At the r2SCAN+rVV10 level, the reaction O-[C3H9Si]* + WF6 → O-WF5* + [C3H9Si]F at a full inhibitor layer of (dimethylamino)trimethylsilane (bound by SiMe3(NMe2) + H* → SiC3H9* + C2H7N; 2.7 per nm²) on amorphous Al2O3 with 7.2 OH per nm² (1.11 nm² cell) (remark: one patch of a glass that a learned potential made; the slab has a lower form) shows a Si–F distance between the reacting atoms in the transition state of 1.84 Å, a W–O distance between the reacting atoms in the transition state of 1.91 Å, a Si–O distance between the reacting atoms in the transition state of 2.07 Å and a W–F distance between the reacting atoms in the transition state of 2.12 Å.